r²SCAN gives LiCaCl3 in R3c, No. 161 a static dielectric constant of 8.6.

PBEsol gives RbNaAuSb in Ama2, No. 40 (remark: doubtful) a static dielectric constant of 17.2.

r2SCAN+D3(BJ)-ATM gives Ba2SrCl6 in P-62m, No. 189 (applied [1-100]–[0001] shear of +4.5%) a static dielectric constant of 9.3.

In experiments on unstrained C (diamond, Fd-3m), the static permittivity is 5.68. PBEsol predicts that C in Fd-3m, No. 227 (+1.5% equibiaxial strain in (110)) has a static dielectric constant of 5.9.

r2SCAN+D3(BJ)-ATM predicts that SrPtSeO6 in P312 (on the lattice of SrPtWO6) has a static dielectric constant of 10.6.

r²SCAN gives K2HfH6 in P-62m, No. 189 (+1.5% equibiaxial strain in (0001)) a static dielectric constant of 7.1.

PBEsol predicts that Li2ZnBr2Cl2 in Cmm2 has a static dielectric constant of 5.1.

r²SCAN gives SrMgOTe in P63mc, No. 186 a static dielectric constant of 9.6.

PBEsol gives Ca4PTe2Cl in I4/mmm, No. 139 a static dielectric constant of 17.0.

r²SCAN gives BaScGaTe4 in P-42m (on the lattice of BaAlGaTe4) a static dielectric constant of 10.2.

r²SCAN predicts that CaMg5P4 in P-3m1, No. 164 (+2.4% equibiaxial strain in (0001), other strain components zero) has a static dielectric constant of 20.7.

PBEsol predicts that Zn4S2SeTe in Pm, No. 6 (ε_[100] = -0.8%, uniaxial) (remark: doubtful) has a static dielectric constant of 10.0.

Experiment gives Sr2InNbO6 (phase not stated) a static permittivity of 26 (ceramic, microwave frequency). r²SCAN gives Sr2InNbO6 in Fm-3m a static dielectric constant of 120.6.

r2SCAN+D3(BJ)-ATM predicts that Ag3ScCl6 in R-3, No. 148 has a static dielectric constant of 10.9.

r²SCAN predicts that KLaTi2O6 in C2/m, No. 12 (ε_[010] = +1%, uniaxial) has a static dielectric constant of 18.4.

r²SCAN predicts that Ag2PtF6 in R-3, No. 148 (applied [1-100]–[0001] shear of +1.5%) has a static dielectric constant of 6.4.

In the lab, LuNbO4 (C2/c) shows a static permittivity of 17.4 (ceramic, microwave frequency (GHz)). r2SCAN+D3(BJ) predicts that LuNbO4 in Cmcm, No. 63 has a static dielectric constant of 9.9.

r²SCAN gives Li2BaSnO4 in I-42m, No. 121 a static dielectric constant of 10.6.

PBEsol gives CsRbK2Cl4 in P2/m, No. 10 a static dielectric constant of 5.7.

PBEsol gives CsGaAsH in P3m1, No. 156 (lattice parameters set to CsGaPH values) (remark: doubtful) a static dielectric constant of 11.5.

r²SCAN predicts that thortveitite (Sc2Si2O7) (+2.4% equibiaxial strain in (001), other strain components zero) has a static dielectric constant of 11.1.

PBEsol gives NaO2Cl in C2/c (-0.5% uniaxial strain along [001]) a static dielectric constant of 4.8.

As measured, SrSiO3 (C2/c) has a static permittivity of 7 (approximate value). r²SCAN predicts that cubic perovskite SrSiO3 has a static dielectric constant of 20.5.

PBEsol gives SiGeO4 in P1, No. 1 a static dielectric constant of 5.5.

In the lab, Ca2Nb2O7 (monoclinic, P21) shows a static permittivity of 45 (constant strain, 33 component). PBEsol predicts that Ca2Nb2O7 in Cmc21, No. 36 has a static dielectric constant of 37.2.

PBEsol gives Na2LiAc3Sb3H3 in R32 (remark: doubtful) a static dielectric constant of 22.9.

PBEsol gives BaBiBO4 in C2/m, No. 12 a static dielectric constant of 20.5.

r²SCAN gives Ag2Sc2S3Se in C2, No. 5 (+2% equibiaxial strain in (001), other strain components zero) a static dielectric constant of 9.3.

r²SCAN gives Rb2AcYSe4 in P2/m a static dielectric constant of 11.7.

PBEsol gives ScAl2GaN4 in Pmm2, No. 25 (lattice parameters set to YAl2GaN4 values) a static dielectric constant of 11.2.

r²SCAN predicts that InBi3Sb4O12 in P1 has a static dielectric constant of 23.8.

r²SCAN predicts that AgInGeTe2S2 in C2, No. 5 has a static dielectric constant of 10.6.